## AuSn2Sb3 (space group Cc, #9)
DFT (r2SCAN) results
average distance from the Au site to its 4 nearest neighbors: 2.676 angstrom

## Au4Si2TeSe5 (space group Cm, #8)
DFT (r2SCAN) results
average distance from the Au site to its 4 nearest neighbors: 2.761 angstrom

## Au2Al2SeS3 (space group C2, #5), cell parameters taken from Ag2Al2SeS3
DFT (PBEsol) results
remark: doubtful
average distance from the Au site to its 4 nearest neighbors: 2.632 angstrom

## Au2SO3 (space group P21/c, #14)
DFT (r2SCAN) results
average distance from the Au site to its 4 nearest neighbors: 2.537 angstrom